First-principles data

[DD-PBE0 on HSE06 geometries] AsGa, substitutional Pd impurity at the Ga site (PdGa), charge -1, spin 1, about C3v symmetry, nucleus: As with 3 Ga at 2.42 to 2.45 Å and 1 Pd at 2.44 Å, 2.44 Å from the atom with the most spin, mean of 3 alike (remark: the ground state is unsure; sensitive to the k-mesh): eQV_zz/h at the ⁷⁵As nucleus = -19.5 MHz, spin density integrated over the atom's Voronoi cell = 0.212 electrons